Relaxed structures from a DFT study of interstitial O near the interface of Al2O3 on Al0.25Ga0.75N(0001)

They can include metastable forms and reference structures, such as a clean host or a free molecule. Learned potentials proposed many of the starting structures, and made any amorphous part.

A periodic cell (Al71Ga56H4N75O80, charge +2, net moment 2 μB), relaxed in r2SCAN:
286
Lattice="11.4785 0 0 -0.4415 11.47 0 -0.3357 -0.4538 23.5157" pbc="T T T"
N 5.588 3.189 0.029
N 8.722 2.393 0.148
N 2.534 3.994 0.128
N 10.95 4.791 0.101
N 7.847 5.482 0.074
N 0.821 10.09 0.068
N 6.624 0.085 0.156
N 0.364 1.682 0.202
N 4.714 6.287 0.204
N 6.941 8.565 0.178
Al 5.271 1.393 0.341
N 1.74 7.076 0.275
N 10.052 7.833 0.322
N 3.955 9.334 0.255
N 9.143 10.902 0.315
Ga 2.191 2.178 0.704
Ga 10.472 3.011 0.73
Ga 7.35 3.712 0.67
Ga 2.58 10.63 0.742
Al 8.32 0.699 0.841
Ga 4.323 4.462 0.751
Ga 1.214 5.253 0.79
Ga 9.576 5.994 0.793
Ga 6.544 6.746 0.768
Al 3.488 7.576 0.831
Ga 0.361 8.347 0.836
Al 5.689 9.804 0.821
Ga 10.972 11.332 0.789
Ga 8.682 9.078 0.883
N 5.517 1.091 2.266
N 8.315 0.657 2.737
N 2.059 2.202 2.719
N 10.468 2.988 2.698
N 7.373 3.724 2.7
N 4.267 4.565 2.73
N 6.518 6.773 2.737
N 3.38 7.598 2.729
N 5.686 9.824 2.727
N 2.549 10.697 2.746
N 10.968 11.371 2.747
N 1.221 5.317 2.756
N 9.611 6.015 2.758
N 0.389 8.306 2.787
N 8.732 9.078 2.81
N 4.81 1.716 3.126
Al 6.707 -0.005 3.348
Ga 0.276 1.716 3.346
Ga 2.514 4.004 3.345
Ga 3.874 9.381 3.345
Ga 8.71 2.471 3.356
Ga 10.937 4.753 3.38
Ga 7.853 5.513 3.359
Ga 4.728 6.351 3.354
Al 1.673 7.053 3.372
Ga 10.072 7.798 3.379
Ga 6.98 8.524 3.404
Ga 0.79 10.089 3.393
Ga 9.215 10.859 3.389
Al 3.141 0.918 3.456
Ga 5.648 3.496 3.453
N 6.51 0.178 5.208
O 3.297 0.859 5.31
N 0.287 1.722 5.317
N 8.762 2.478 5.316
N 2.539 3.973 5.305
N 10.919 4.707 5.345
N 7.808 5.555 5.316
N 4.782 6.336 5.316
N 1.66 7.044 5.274
N 10.03 7.843 5.332
N 3.829 9.419 5.299
N 0.815 10.136 5.344
N 9.166 10.837 5.344
N 5.637 3.277 5.358
N 6.983 8.566 5.356
Ga 8.304 0.683 5.947
Ga 5.282 1.477 5.922
Ga 9.604 6.036 5.937
Al 6.524 6.813 5.927
Ga 3.416 7.595 5.932
Al 8.73 9.083 5.944
Ga 5.626 9.853 5.936
Ga 11.372 -0.087 5.988
Ga 1.967 2.296 6.035
Al 10.475 2.97 5.966
Ga 7.444 3.766 5.97
Ga 4.285 4.558 5.952
Ga 1.2 5.279 5.968
Ga 0.332 8.323 5.952
Al 2.514 10.575 5.979
N 5.143 1.451 7.828
N 6.527 6.813 7.807
N 8.747 9.103 7.833
N 2.558 10.619 7.839
N -0.067 -0.045 7.932
N 8.274 0.711 7.889
N 2.044 2.239 7.949
N 10.489 2.908 7.869
N 7.438 3.707 7.9
N 4.253 4.513 7.866
N 1.243 5.233 7.933
N 9.611 6.018 7.872
N 3.424 7.638 7.874
N 0.342 8.324 7.892
N 5.578 9.883 7.866
Ga 4.754 6.322 8.446
Ga 6.496 0.192 8.523
Ga 3.386 0.928 8.538
Al 8.743 2.45 8.495
Ga 5.62 3.254 8.463
Al 2.561 3.993 8.524
Ga 10.896 4.728 8.53
Ga 7.837 5.539 8.5
Ga 1.671 7.063 8.53
Ga 10.051 7.798 8.529
Ga 6.961 8.622 8.463
Al 3.853 9.383 8.497
Ga 9.184 10.882 8.527
Al 0.305 1.689 8.584
Ga 0.789 10.097 8.568
N 8.773 2.464 10.369
N 5.597 3.274 10.384
N 2.646 3.986 10.412
N 7.806 5.543 10.435
N 4.761 6.289 10.352
N 6.931 8.705 10.387
N 3.849 9.422 10.379
N 6.448 0.213 10.466
N 3.361 0.9 10.486
N 0.296 1.687 10.512
N 10.87 4.701 10.491
N 1.688 7.037 10.491
N 10.056 7.765 10.466
N 0.842 10.052 10.515
N 9.205 10.888 10.461
Ga 7.402 3.72 10.938
Ga 1.227 5.211 10.915
Al 4.38 4.57 11.008
Ga 6.497 6.87 10.986
Ga 3.487 7.606 11.001
Ga 8.74 9.111 11.026
Al 5.589 9.913 11.01
Ga 8.269 0.684 11.091
Ga 5.118 1.521 11.054
Ga 2.076 2.237 11.097
Al 10.452 2.936 11.073
Al 2.546 10.604 11.128
Ga -0.07 -0.18 11.213
Ga 9.536 6.016 11.198
Ga 0.332 8.262 11.169
H 8.275 0.661 12.622
O 1.169 5 12.735
O 6.599 7.352 12.742
O 5.332 9.915 12.743
O 7.337 3.364 12.761
O 4.754 4.774 12.756
O 3.871 7.483 12.794
O 9.068 8.96 12.838
O 4.729 2.031 12.857
O 10.405 2.983 12.888
O 2.586 10.79 12.912
O 1.866 2.431 13.003
O 9.004 6.107 13.017
O -0.25 10.729 13.003
O 0.235 7.877 13.056
Al 5.693 3.393 13.641
Al 8.157 7.647 13.579
Al 0.508 3.58 13.691
Al 5.321 8.3 13.716
Al 8.759 2.853 13.769
Al 3.993 6.034 13.818
Al 0.844 6.381 13.802
Al 4.161 10.747 13.848
Al 3.314 2.175 14.002
Al 10.574 9.189 13.971
Al 1.142 11.156 14.198
O 8.697 1.278 14.628
O -0.356 5.347 14.606
O 2.41 6.171 14.669
O 5.557 0.406 14.823
O 4.146 3.554 14.84
Al 9.342 5.703 14.803
O 6.967 8.567 14.771
O 5.105 6.778 14.932
O 4.237 9.312 14.873
O 3.11 0.683 14.995
O 9.611 7.599 14.993
O 0.446 0.802 15.075
O 6.696 2.916 15.093
O 9.038 3.953 15.069
O 0.753 9.645 15.123
O 9.479 10.191 15.135
Al 10.171 0.444 15.271
Al 7.055 1.089 15.448
O 0.871 3.358 15.418
O 7.535 5.858 15.521
Al 8.003 9.551 15.862
Al 6.515 7.235 16.021
Al 7.508 4.145 16.184
Al -0.11 4.744 16.345
Al 4.525 0.757 16.356
Al 2.359 6.353 16.437
O 7.273 11.02 16.429
Al 0.552 1.934 16.559
Al 4.353 3.874 16.581
Al 4.034 9.033 16.561
O 10.312 1.283 16.795
O 9.752 5.692 16.829
O 2.523 8.101 16.75
Al 0.997 9.111 16.774
O 0.741 6.147 16.894
Al 9.653 7.474 16.909
O 6.151 1.35 17.05
O 7.994 8.172 16.995
O 3.814 2.274 17.111
O 5.932 4.445 17.212
O 5.316 7.955 17.23
O 3.27 5.114 17.304
O 10.816 8.773 17.3
O 3.957 10.667 17.305
O -0.208 3.415 17.564
O 8.485 3.707 17.677
Al 7.158 0.3 17.948
O 1.525 1.339 18.002
Al 9.605 2.388 17.962
O 1.578 9.812 18.361
Al 9.081 5.251 18.561
O 8.48 1.116 18.673
Al 3.224 2.226 18.768
O 9.732 7.116 18.878
Al 5.067 7.583 18.944
Al 5.891 4.562 19.02
Al 10.279 9.201 18.968
Al 1.508 -0.09 19.087
O 5.903 10.703 19.099
O 2.102 3.593 19.224
Al 2.927 5.22 19.241
O 8.687 10.016 19.225
Al 4.087 10.572 19.205
O -0.637 10.921 19.158
Al 0.276 3.355 19.341
O 4.648 5.923 19.317
O 3.749 8.734 19.282
O 1.693 6.561 19.365
O 3.393 0.532 19.477
O 10.558 2.056 19.491
O 4.785 3.203 19.5
O 10.636 4.834 19.528
Al 1.951 8.366 19.519
Al 9.846 0.387 19.56
O 7.522 5.126 19.572
Al -0.17 6.574 19.692
Al 7.11 9.589 19.71
O 6.501 7.993 19.808
O 0.128 8.433 19.949
O 1.561 -0.349 21.006
O 6.688 1.972 21.23
O 0.544 3.504 21.23
O 3.04 5.036 21.182
O 3.98 10.54 21.192
O 9.29 0.518 21.295
Al 5.215 2.874 21.323
O 3.415 2.206 21.431
O 5.791 4.675 21.424
O 2.05 8.584 21.35
Al 3.158 0.377 21.474
O 8.921 3.753 21.47
Al 7.587 5.036 21.492
O 10.842 6.287 21.465
O 7.244 9.654 21.49
O 8.03 6.822 21.606
O 4.826 7.559 21.61
O 10.037 9.181 21.626
Al 0.475 9.505 21.613
Al 8.321 2.025 21.749
Al 2.237 3.551 21.744
Al 10.587 4.46 21.678
Al 6.635 7.969 21.736
Al 4.466 5.813 21.84
Al 3.673 8.925 21.887
Al 9.639 7.445 22.005
Al 8.761 10.376 22.004
H 0.017 1.209 22.695
H 6.014 10.942 22.673
H 1.367 6.642 22.769
N 3.158 0.428 23.493

A periodic cell (Al71Ga56H4N75O80, charge +2, net moment 2 μB), relaxed in r2SCAN:
286
Lattice="11.4785 0 0 -0.4415 11.47 0 -0.3357 -0.4538 23.5157" pbc="T T T"
N 5.573 3.195 0.022
N 0.776 10.078 0.049
N 2.527 3.992 0.121
N 10.941 4.795 0.104
N 7.835 5.497 0.071
N 0.322 1.679 0.189
N 8.705 2.398 0.153
N 4.707 6.285 0.211
N 6.91 8.597 0.202
N 6.527 0.17 0.295
N 1.733 7.077 0.275
N 10.027 7.841 0.324
N 3.943 9.338 0.259
N 9.098 10.917 0.326
Al 5.107 1.441 0.361
Ga 2.144 2.175 0.669
Ga 10.455 3.017 0.732
Ga 7.343 3.723 0.663
Ga 2.535 10.607 0.705
Ga 4.318 4.458 0.753
Ga 1.212 5.251 0.787
Ga 9.567 6 0.794
Ga 6.535 6.762 0.774
Al 3.484 7.574 0.834
Ga 0.342 8.339 0.831
Ga 10.94 11.329 0.784
Al 8.286 0.722 0.882
Ga 8.661 9.088 0.895
Al 5.659 9.843 0.861
N 4.683 1.301 2.261
N 2.066 2.184 2.696
N 10.498 2.986 2.699
N 7.462 3.776 2.688
N 4.324 4.487 2.738
N 6.526 6.791 2.743
N 3.403 7.568 2.732
N 2.506 10.608 2.71
N 10.971 11.361 2.742
N 8.333 0.667 2.773
N 1.254 5.298 2.753
N 9.641 6.022 2.758
N 0.389 8.28 2.783
N 8.732 9.082 2.823
N 5.678 9.903 2.765
N 5.657 1.52 3.058
Al 3.159 0.85 3.308
Ga 0.295 1.704 3.345
Ga 2.546 3.975 3.334
Ga 3.879 9.362 3.346
Ga 8.749 2.484 3.367
Ga 5.763 3.464 3.444
Ga 10.963 4.752 3.378
Ga 7.885 5.547 3.362
Ga 4.748 6.31 3.354
Al 1.688 7.038 3.368
Ga 10.077 7.798 3.383
Ga 6.969 8.55 3.412
Ga 0.773 10.06 3.39
Ga 9.226 10.86 3.4
Al 6.753 0.031 3.484
O 3.4 0.848 5.179
N 6.58 0.135 5.329
N 0.318 1.711 5.314
N 8.793 2.47 5.329
N 5.665 3.255 5.349
N 2.566 3.965 5.294
N 10.943 4.7 5.343
N 7.833 5.548 5.32
N 4.805 6.318 5.315
N 1.681 7.035 5.27
N 10.052 7.838 5.337
N 3.86 9.4 5.298
N 0.845 10.13 5.338
N 7.005 8.553 5.364
N 9.2 10.827 5.357
Ga 5.325 1.458 5.931
Ga 4.315 4.537 5.943
Ga 9.629 6.03 5.94
Al 6.546 6.8 5.929
Ga 3.437 7.579 5.929
Al 2.554 10.576 5.943
Ga -0.073 -0.097 5.99
Ga 8.359 0.676 5.992
Ga 2.009 2.283 6.004
Al 10.507 2.965 5.969
Ga 7.473 3.758 5.975
Ga 1.226 5.269 5.963
Ga 0.358 8.317 5.952
Al 8.753 9.075 5.952
Ga 5.651 9.822 5.973
N 5.167 1.443 7.835
N 6.549 6.803 7.809
N 8.769 9.095 7.84
N 2.587 10.62 7.814
N -0.041 -0.053 7.933
N 8.309 0.705 7.923
N 2.074 2.225 7.925
N 10.515 2.901 7.871
N 7.462 3.698 7.903
N 4.278 4.502 7.859
N 1.267 5.224 7.928
N 9.635 6.011 7.875
N 3.444 7.628 7.872
N 0.365 8.317 7.891
N 5.599 9.864 7.895
Ga 4.775 6.312 8.443
Ga 6.521 0.182 8.53
Ga 3.411 0.92 8.535
Al 8.771 2.447 8.507
Ga 5.643 3.246 8.465
Al 2.586 3.982 8.514
Ga 10.921 4.721 8.531
Ga 7.859 5.531 8.502
Ga 1.693 7.053 8.528
Ga 10.075 7.792 8.531
Ga 6.985 8.607 8.476
Al 3.868 9.375 8.497
Ga 9.214 10.871 8.539
Al 0.333 1.682 8.577
Ga 0.82 10.091 8.56
N 4.778 6.282 10.349
N 8.792 2.462 10.378
N 5.616 3.267 10.385
N 2.663 3.977 10.405
N 7.825 5.536 10.437
N 6.952 8.694 10.396
N 3.861 9.415 10.379
N 6.466 0.206 10.473
N 3.379 0.893 10.484
N 0.317 1.681 10.507
N 10.889 4.694 10.491
N 1.705 7.029 10.489
N 10.076 7.759 10.467
N 0.864 10.046 10.51
N 9.227 10.88 10.47
Ga 7.419 3.715 10.942
Ga 1.246 5.203 10.914
Al 4.396 4.563 11.005
Ga 6.514 6.86 10.99
Ga 3.504 7.598 10.999
Ga 8.76 9.103 11.031
Al 5.606 9.904 11.009
Ga 8.289 0.678 11.095
Ga 5.135 1.515 11.057
Ga 2.094 2.23 11.097
Al 10.473 2.93 11.075
Al 2.563 10.599 11.131
Ga -0.049 -0.186 11.211
Ga 9.555 6.01 11.199
Ga 0.352 8.256 11.168
H 8.297 0.653 12.625
O 1.18 4.995 12.734
O 6.609 7.337 12.746
O 5.346 9.903 12.741
O 7.345 3.358 12.764
O 4.764 4.77 12.753
O 3.882 7.474 12.793
O 9.079 8.952 12.842
O 4.733 2.033 12.855
O 10.416 2.977 12.889
O 2.599 10.789 12.915
O 1.872 2.428 13
O 9.014 6.099 13.015
O -0.235 10.723 12.999
O 0.246 7.872 13.056
Al 5.698 3.392 13.64
Al 8.167 7.639 13.582
Al 0.515 3.578 13.693
Al 5.331 8.288 13.716
Al 8.768 2.847 13.767
Al 4 6.025 13.819
Al 0.85 6.375 13.801
Al 4.175 10.732 13.841
Al 3.318 2.175 14.002
Al 10.583 9.187 13.971
Al 1.146 11.159 14.203
O 8.69 1.273 14.625
O -0.351 5.338 14.601
O 2.416 6.166 14.666
O 5.549 0.405 14.818
O 4.146 3.559 14.838
Al 9.346 5.693 14.801
O 6.971 8.561 14.769
O 5.109 6.77 14.934
O 4.246 9.303 14.871
O 3.098 0.692 15.002
O 9.615 7.59 14.991
O 0.439 0.801 15.07
O 6.691 2.915 15.095
O 9.039 3.945 15.07
O 0.75 9.643 15.122
O 9.478 10.188 15.133
Al 10.166 0.442 15.271
Al 7.048 1.088 15.445
O 0.877 3.356 15.42
O 7.539 5.855 15.519
Al 8.001 9.55 15.86
Al 6.518 7.231 16.023
Al 7.505 4.143 16.183
Al -0.107 4.744 16.345
Al 4.514 0.757 16.352
Al 2.361 6.353 16.432
O 7.266 11.017 16.425
Al 0.546 1.935 16.554
Al 4.35 3.875 16.582
Al 4.033 9.031 16.558
O 2.523 8.099 16.743
O 10.304 1.293 16.786
O 9.754 5.687 16.829
Al 0.99 9.098 16.77
O 0.741 6.155 16.881
Al 9.651 7.467 16.9
O 6.142 1.348 17.043
O 7.994 8.168 16.991
O 3.809 2.276 17.111
O 5.929 4.449 17.212
O 5.316 7.956 17.231
O 3.264 5.113 17.306
O 10.808 8.765 17.297
O 3.945 10.665 17.299
O -0.212 3.418 17.565
O 8.478 3.709 17.68
Al 7.149 0.3 17.942
O 1.516 1.34 17.993
Al 9.6 2.389 17.96
O 1.565 9.804 18.354
Al 9.073 5.252 18.56
O 8.472 1.116 18.666
Al 3.213 2.228 18.766
O 9.72 7.118 18.876
Al 5.059 7.588 18.945
Al 5.883 4.568 19.021
Al 10.25 9.196 18.96
Al 1.48 -0.096 19.064
O 5.883 10.716 19.096
O -0.667 10.919 19.114
O 2.092 3.595 19.227
Al 2.916 5.225 19.24
O 8.662 10.015 19.243
Al 4.071 10.572 19.2
Al 0.265 3.359 19.343
O 4.639 5.928 19.316
O 3.734 8.733 19.278
O 1.674 6.565 19.367
O 3.377 0.531 19.468
O 10.55 2.056 19.49
O 4.779 3.206 19.495
O 10.626 4.837 19.531
Al 1.936 8.369 19.522
Al 9.831 0.386 19.559
O 7.514 5.137 19.572
Al -0.188 6.579 19.699
Al 7.08 9.611 19.733
O 6.479 8.014 19.823
O 0.105 8.441 19.955
O 1.523 -0.359 20.965
O 6.679 1.969 21.228
O 0.532 3.511 21.232
O 3.03 5.043 21.181
O 3.962 10.54 21.184
O 9.28 0.526 21.296
Al 5.206 2.871 21.317
Al 3.119 0.37 21.439
O 3.404 2.207 21.417
O 5.78 4.675 21.421
O 2.032 8.59 21.352
O 8.905 3.761 21.474
Al 7.573 5.05 21.493
O 10.813 6.295 21.469
O 7.193 9.688 21.513
O 7.998 6.843 21.615
O 4.807 7.559 21.619
O 9.996 9.192 21.624
Al 0.442 9.503 21.598
Al 2.229 3.554 21.734
Al 10.573 4.465 21.68
Al 8.309 2.03 21.753
Al 4.457 5.811 21.845
Al 6.605 7.993 21.755
Al 3.658 8.928 21.889
Al 9.611 7.457 22.007
Al 8.724 10.39 22.014
H -0.032 1.202 22.682
H 6.325 -0.382 22.794
H 1.365 6.646 22.769
N 3.056 0.405 23.405

A periodic cell (Al71Ga56H4N75O80, charge +1, net moment 1 μB), relaxed in r2SCAN:
286
Lattice="11.4785 0 0 -0.4415 11.47 0 -0.3357 -0.4538 23.5157" pbc="T T T"
N 6.613 0.092 0.085
N 2.527 3.996 0.124
N 10.945 4.791 0.113
N 7.839 5.488 0.074
N 0.811 10.094 0.072
N 0.351 1.683 0.207
N 8.707 2.394 0.151
N 4.709 6.294 0.206
N 6.927 8.58 0.187
Al 5.241 1.413 0.312
N 1.737 7.079 0.283
N 10.045 7.838 0.332
N 3.948 9.343 0.265
N 9.125 10.913 0.33
Ga 2.185 2.174 0.702
Ga 10.459 3.006 0.742
Ga 7.333 3.713 0.672
Ga 4.321 4.462 0.745
Ga 1.214 5.253 0.8
Ga 9.567 5.996 0.804
Ga 6.539 6.759 0.779
Al 3.487 7.582 0.844
Ga 0.357 8.352 0.847
Al 5.681 9.847 0.842
Ga 2.575 10.643 0.75
Ga 10.957 11.334 0.804
Al 8.271 0.701 0.861
Ga 8.67 9.085 0.898
N 5.545 1.062 2.1
N 2.098 2.182 2.712
N 10.481 2.978 2.706
N 7.359 3.712 2.696
N 4.288 4.528 2.72
N 6.52 6.782 2.742
N 3.386 7.583 2.738
N 2.553 10.702 2.748
N 8.278 0.66 2.763
N 1.228 5.308 2.763
N 9.606 6.008 2.766
N 0.392 8.305 2.796
N 8.728 9.079 2.821
N 5.678 9.854 2.752
N 10.955 11.366 2.756
N 5.014 1.517 3.302
Ga 0.308 1.704 3.344
Ga 2.532 3.986 3.337
Ga 3.881 9.38 3.347
Al 6.566 0.122 3.365
Al 3.268 0.941 3.433
Ga 8.709 2.461 3.355
Ga 5.621 3.365 3.44
Ga 10.94 4.746 3.381
Ga 7.835 5.497 3.358
Ga 4.739 6.319 3.351
Al 1.678 7.048 3.375
Ga 10.068 7.798 3.381
Ga 6.962 8.553 3.411
Ga 0.799 10.102 3.394
Ga 9.18 10.873 3.396
N 6.574 0.129 5.282
O 3.301 0.857 5.324
N 0.302 1.714 5.318
N 8.774 2.467 5.323
N 2.55 3.963 5.302
N 10.928 4.698 5.347
N 7.817 5.54 5.318
N 4.789 6.324 5.316
N 1.669 7.035 5.277
N 10.04 7.832 5.337
N 3.843 9.412 5.308
N 0.83 10.126 5.348
N 5.646 3.269 5.373
N 6.998 8.544 5.366
N 9.191 10.823 5.355
Ga 5.314 1.445 5.887
Ga 4.301 4.541 5.946
Ga 9.61 6.025 5.931
Al 6.534 6.797 5.922
Ga 3.428 7.588 5.926
Ga 0.343 8.317 5.947
Al 8.74 9.073 5.943
Ga 5.651 9.837 5.947
Ga 11.389 -0.096 5.981
Ga 8.326 0.662 5.958
Ga 1.993 2.275 6.022
Al 10.486 2.959 5.96
Ga 7.448 3.75 5.964
Ga 1.213 5.265 5.961
Al 2.529 10.575 5.972
N 5.155 1.437 7.821
N 6.536 6.8 7.808
N 8.758 9.092 7.837
N 2.569 10.609 7.84
N -0.053 -0.054 7.933
N 8.295 0.701 7.908
N 2.056 2.229 7.947
N 10.501 2.899 7.87
N 7.449 3.695 7.903
N 4.262 4.503 7.868
N 1.252 5.223 7.933
N 9.62 6.008 7.872
N 3.433 7.626 7.875
N 0.351 8.314 7.893
N 5.588 9.863 7.884
Ga 5.629 3.236 8.449
Ga 4.763 6.309 8.44
Ga 6.507 0.182 8.513
Ga 3.404 0.92 8.528
Al 8.756 2.442 8.494
Al 2.571 3.981 8.516
Ga 10.906 4.718 8.523
Ga 7.845 5.525 8.494
Ga 1.681 7.053 8.523
Ga 10.061 7.788 8.524
Ga 6.971 8.608 8.463
Al 3.862 9.373 8.495
Ga 9.198 10.873 8.525
Al 0.319 1.681 8.576
Ga 0.803 10.088 8.562
N 8.782 2.458 10.371
N 5.605 3.264 10.38
N 2.654 3.978 10.411
N 7.814 5.533 10.435
N 4.77 6.281 10.351
N 6.942 8.693 10.39
N 3.855 9.413 10.382
N 6.457 0.204 10.466
N 3.37 0.891 10.485
N 0.305 1.679 10.511
N 10.878 4.692 10.489
N 1.696 7.028 10.49
N 10.066 7.755 10.465
N 0.852 10.043 10.515
N 9.217 10.878 10.464
Ga 7.408 3.71 10.932
Ga 1.235 5.201 10.909
Ga 5.127 1.512 11.048
Al 4.388 4.561 11.001
Ga 6.506 6.861 10.982
Ga 3.496 7.597 10.996
Ga 8.751 9.101 11.021
Al 5.599 9.905 11.004
Ga 8.278 0.675 11.085
Ga 2.086 2.228 11.09
Al 10.461 2.928 11.069
Al 2.555 10.598 11.127
Ga -0.061 -0.188 11.208
Ga 9.544 6.007 11.193
Ga 0.341 8.253 11.163
H 8.287 0.656 12.617
O 1.171 4.991 12.732
O 6.605 7.338 12.742
O 5.343 9.906 12.74
O 7.339 3.357 12.76
O 4.756 4.766 12.754
O 3.878 7.476 12.792
O 9.075 8.953 12.837
O 4.732 2.026 12.856
O 10.41 2.975 12.887
O 2.595 10.787 12.915
O 1.871 2.425 13
O 9.009 6.1 13.016
O -0.242 10.724 13.001
O 0.24 7.871 13.056
Al 5.696 3.387 13.639
Al 8.164 7.639 13.576
Al 0.513 3.572 13.687
Al 5.328 8.29 13.712
Al 8.763 2.847 13.764
Al 3.998 6.027 13.814
Al 0.845 6.373 13.798
Al 4.173 10.736 13.841
Al 3.318 2.171 14.001
Al 10.58 9.186 13.966
Al 1.145 11.157 14.198
O 8.692 1.274 14.626
O -0.356 5.339 14.601
O 2.414 6.165 14.662
O 5.551 0.404 14.822
O 4.148 3.55 14.843
Al 9.343 5.695 14.803
O 6.971 8.56 14.766
O 5.108 6.77 14.93
O 4.247 9.305 14.871
O 3.101 0.69 15.003
O 9.612 7.593 14.991
O 0.442 0.802 15.066
O 6.692 2.912 15.095
O 9.035 3.946 15.066
O 0.754 9.645 15.121
O 9.479 10.189 15.13
Al 10.169 0.443 15.266
Al 7.05 1.085 15.448
O 0.876 3.355 15.415
O 7.534 5.852 15.522
Al 8.004 9.546 15.858
Al 6.517 7.23 16.02
Al 7.504 4.14 16.187
Al -0.107 4.742 16.341
Al 4.517 0.758 16.359
Al 2.362 6.352 16.429
O 7.268 11.013 16.423
Al 0.552 1.932 16.556
Al 4.354 3.871 16.587
Al 4.035 9.032 16.561
O 2.524 8.1 16.736
O 10.309 1.286 16.785
O 9.754 5.688 16.822
Al 0.996 9.104 16.77
O 0.742 6.152 16.877
Al 9.654 7.469 16.907
O 6.149 1.343 17.049
O 7.994 8.166 16.989
O 3.815 2.274 17.123
O 5.933 4.441 17.222
O 5.319 7.955 17.226
O 3.267 5.114 17.297
O 10.814 8.771 17.293
O 3.954 10.665 17.301
O -0.209 3.413 17.558
O 8.486 3.704 17.673
Al 7.157 0.292 17.945
O 1.518 1.334 17.991
Al 9.606 2.385 17.958
O 1.57 9.805 18.354
Al 9.081 5.249 18.558
O 8.482 1.11 18.661
Al 3.237 2.236 18.79
O 9.73 7.119 18.867
Al 5.062 7.586 18.942
Al 5.889 4.569 19.04
Al 10.275 9.203 18.961
Al 1.501 -0.091 19.075
O 5.901 10.696 19.096
O -0.647 10.923 19.139
O 2.093 3.599 19.212
Al 2.922 5.223 19.242
O 8.681 10.012 19.207
Al 4.082 10.568 19.208
Al 0.27 3.363 19.341
O 4.639 5.928 19.304
O 3.739 8.731 19.263
O 1.684 6.564 19.362
O 3.386 0.528 19.465
O 10.556 2.058 19.487
O 4.777 3.213 19.506
O 10.637 4.842 19.511
Al 1.944 8.368 19.525
Al 9.841 0.386 19.56
O 7.53 5.133 19.567
Al -0.18 6.576 19.696
Al 7.11 9.582 19.71
O 6.494 7.992 19.808
O 0.119 8.435 19.95
O 1.545 -0.355 20.986
O 6.698 2.002 21.193
O 0.538 3.518 21.226
O 3.038 5.04 21.179
O 3.962 10.535 21.173
O 9.284 0.519 21.292
Al 5.216 2.888 21.348
O 3.39 2.208 21.399
O 5.792 4.704 21.397
O 2.044 8.586 21.352
Al 3.137 0.377 21.465
O 8.923 3.761 21.473
Al 7.588 5.045 21.498
O 10.826 6.289 21.465
O 7.251 9.651 21.483
O 8.024 6.833 21.609
O 4.816 7.569 21.607
O 10.029 9.19 21.63
Al 0.466 9.509 21.623
Al 2.231 3.555 21.747
Al 10.584 4.463 21.702
Al 8.316 2.031 21.757
Al 4.461 5.823 21.847
Al 6.626 7.977 21.751
Al 3.664 8.933 21.906
Al 9.631 7.453 22.017
Al 8.753 10.385 22.023
H 6.023 10.929 22.613
H 0.004 1.206 22.7
H 1.366 6.646 22.777
N 3.125 0.429 23.448
N 5.24 2.763 23.464
